Within r2SCAN, cobalt at the (001) twist boundary (Σ5) of fcc rhodium (Rh-site substitution, solute areal density 1.38 nm⁻²) is found to have a shortest Co-Rh distance of 2.62 Å, a Bader charge of the Co solute of 0.49 e, an expansion normal to the boundary, relative to the clean one of -0.02 Å and a magnetic moment of the Co solute of 2.15 μB.
Within RPBE on r²SCAN+rVV10 geometries, a short-circuited Ir(110)/wurtzite Al0.67Sc0.33N(0001)/Ir(110) capacitor (monodomain ferroelectric 8 cation layers thick, fcc Ir strained to be commensurate with it, less abundant cation ordered into zigzag chains, sharp interfaces) (remark: the same calculation in r2SCAN+rVV10 missed its lab check; includes any change in the interface's bonding) is found to have a change in the electron barrier on polarization switching (pointing away from the electrode minus toward it) of 0.60 eV.
Within r²SCAN+rVV10//rev-vdW-DF2, the dissociation of SiH3OC(CH3)(CHC(CH3)(O))* into acac* and SiH3* on Si-terminated PtSi(011) (b < a < c setting) (acac: acetylacetonate) (remark: the same calculation in rev-vdW-DF2 missed its lab check; a lower, chelated state may have been missed; the saddle is mainly another motion than the bond's breaking) is found to have an activation barrier from the adsorbed reactant of 1.28 eV.
the CH3CH⁺ (rearranged) + H + 2e⁻ channel in the electron ionization of gas-phase C2H5 (parent molecule: ethyl radical) was studied in CCSD(T)//ωB97X-D3(BJ) (remark: not checked against measurements), where its thermochemical threshold energy at 0 K equals 11.96 eV.
the surface reaction Si3H8(a) → SiH3SiH2(a) + SiH3(a) on NiSi(010) terminated by both Ni and Si atoms (cell with b < a < c) was studied in RPBE//rev-vdW-DF2 (remark: not checked against measurements; an adsorbate has partly split; a pose with a barely broken bond is lower), where its reaction energy (each species adsorbed separately) equals -0.60 eV.
A C atom (bonded to H and 2 C; one of 3 alike) of intact adsorbed pyridine on SiO2(101) (α-cristobalite, 4.9 F nm⁻²) (at a coverage of 0.61/nm²) was studied in HSE06 ΔSCF on r²SCAN+rVV10 geometries (remark: not checked against measurements), where its core-level C 1s binding-energy shift (relative to C bonded to H and 2 C in gaseous pyridine, 1.39 and 1.39 Å from its heavy neighbours) equals 1.00 eV.
a water molecule taken up intact or as two OH groups by an amorphous oxide of indium, gallium and zinc in the atomic ratio 3:2:1 (at a site beside a void where it rests at charge 0 as two hydroxyls, with O bonded to Ga at 1.88 Å, In at 2.24 Å, and O bonded to Ga at 1.98 Å, In at 2.19 Å, In at 2.37 Å) was studied in DD-PBE0 (remark: a learned potential made the glass; not checked against measurements, and a related check on crystals missed; one site in one model), where its energy as two hydroxyls less that as the whole molecule equals -0.84 eV.
the third transition state in the aqueous cleavage of the Al-O bond of [Al(OH)3-OSi(OH)3]⁻ (a cluster model of a silicate of Al) by HF2⁻ (3 further explicit waters, etchant at 1 mol/L, a path on which the metal first binds the new group; at this point: Al-O breaks) was studied in B3LYP-D4/C-PCM (remark: continuum solvation is poor at so high a charge), where its Al-O distance (bond to the leaving group) equals 2.791 Å and its magnitude of the imaginary frequency equals 101 cm-1.
Ni at the coincidence interface of Mo(110) with Ti-terminated TiN(111) (one solute atom per 0.98 nm², matched at 14:13 surface cells, rotated by 0.8°, TiN strained by 0.2% and -2.7%) was studied in PBEsol (remark: not checked against measurements; an idealized interface, with no sites tried inside the TiN), where its segregation energy from a substitutional site in bulk Mo (negative if bound) (most stable site) equals -0.42 eV.
a Si DB with three O nearest neighbours near the Si(001)/SiO2 interface (model #4) (in the amorphous SiO2, 3.3 Å away from interface 1) was studied in TASK (remark: one site in one model; its depth differs with its charge; the same calculation in HSE06 missed its lab check), where its transition level above valence band of Si (+1/0) equals 0.48 eV.
Within ωB97X-D3(BJ), gaseous RhCp(C4H6)⁺ (doublet, cation of: (butadiene)(cyclopentadienyl)rhodium) is found to have a zero-point energy of 4.756 eV.
Si–vacancy pair on the Zr sublattice in ZrSi2 (#63) was studied in PBEsol + transition-state theory with r²SCAN vibrations (remark: the same calculation in r2SCAN missed its lab check on diffusion in compounds; a lower path may exist), where its log10 of the defect's own diffusion coefficient in cm²/s at 300 °C (along a) equals -29.1.
Within PBEsol ΔSCF on r²SCAN+rVV10 geometries, a C atom (in C4H10AlO; bonded to 3 H and C; 3.7 Å above the adsorbate-free surface's top heavy atom) of reacted AlMe2(OiPr) (split into C4H10AlO (on Mo) and CH3 (on Mo)) on bare (110)-oriented molybdenum surface (at a coverage of 0.89/nm²) (remark: its lab check passed, but had no case like this; other products may be lower) is found to have a core-level C 1s binding energy (from the Fermi level, calibrated to one measured line) of 285.14 eV.
the reaction Ru(cymene)* + O* → Ru(cyclo[C(CH(CH3)2)CHCHC(CH2)CHCH])* + OH* on Ru(0001) (cymene: p-cymene) was studied in harmonic transition-state theory on r²SCAN+rVV10//rev-vdW-DF2 (remark: the same calculation in rev-vdW-DF2 missed its lab check on barriers; no saddle, and the path may rise further), where its log10 of the forward rate constant in s⁻¹ (200 °C, per site at unit coverages) equals -3.3, its log10 of the forward rate constant in s⁻¹ (300 °C, per site at unit coverages) equals -0.5, its log10 of the forward rate constant in s⁻¹ (400 °C, per site at unit coverages) equals 1.4 and its log10 of the backward rate constant in s⁻¹ (300 °C, per site at unit coverages) equals 0.3.
gaseous NiMe (name: methylnickel) was studied in ωB97X-D3(BJ), where its Ni-C distance equals 1.909 Å.
Within r²SCAN+rVV10, polar orthorhombic (Pca21) HfO2 with Ni on 6.25% of the cation sites and compensating vacancies on 3.12% of the O sites (stress-free, one quasi-random Hf30Ni2O62 cell, single domain, axis 1 the long one and 3 along the polarization as counted from fluorite) (remark: not checked against measurements) is found to have an elastic constant C11 of 373 GPa, an elastic constant C22 of 388 GPa, an elastic constant C33 of 401 GPa, an elastic constant C23 of 135 GPa, an elastic constant C13 of 118 GPa and an elastic constant C12 of 149 GPa.